formula & space group & method & result & experiment \\
\hline
GeH4 & P-43m & r2SCAN+D4 & theoretical density 1.65 g/cc & - \\
W2BaNa2O8 & R-3, #148 & r²SCAN & theoretical density 5.71 g/cc; formation energy with respect to competing phases 56 meV per atom; cohesion energy 5.83 eV/atom & - \\
α-CsHF2 & - & r²SCAN & theoretical density 3.91 g/cc; cohesion energy 3.61 eV/atom & density = 3.86 g/cm³ \\
RhAl3O6 & P-1, #2 & r2SCAN+rVV10 & theoretical density 5.16 g/cc; cohesion energy 6.13 eV/atom & - \\
Bi2Sr3 & R-3c, #167 & r2SCAN+rVV10 & theoretical density 4.96 g/cc; formation energy with respect to competing phases 100 meV per atom; cohesion energy 3.20 eV/atom & - \\
MnMgNa3O5 & Cm, #8 & r²SCAN & theoretical density 3.48 g/cc; formation energy with respect to competing phases 212 meV per atom; cohesion energy 4.10 eV/atom & - \\
BaKSb & P6_3/mmc, #194 & r²SCAN & theoretical density 4.19 g/cc; cohesion energy 2.70 eV/atom & - \\
VNiO3 & P-1, #2 & r2SCAN+U & theoretical density 5.32 g/cc; formation energy with respect to competing phases 14 meV per atom & - \\
Mn3OsO6 & R3 & r2SCAN+rVV10 & theoretical density 7.09 g/cc; formation energy with respect to competing phases 108 meV per atom; cohesion energy 5.37 eV/atom; density of states at the Fermi energy 0.33 per eV per atom & - \\
TaCrSr2O6 & Fm-3m, #225 & r²SCAN & theoretical density 6.83 g/cc; formation energy with respect to competing phases -63 meV per atom; cohesion energy 6.36 eV/atom & - \\
GaZn2CuSe4 & I-4, #82 & r²SCAN & theoretical density 5.40 g/cc; formation energy with respect to competing phases 7 meV per atom; cohesion energy 3.18 eV/atom & - \\
KVOF3 & Cmc21 & r²SCAN & theoretical density 3.08 g/cc; formation energy with respect to competing phases 20 meV per atom; cohesion energy 4.90 eV/atom & - \\